With PET-MAD-S 1.6 (machine-learned potential), we obtain for AuCu2In [P4/mmm, no. 123] an average volume per atom of 15.4 A^3/atom.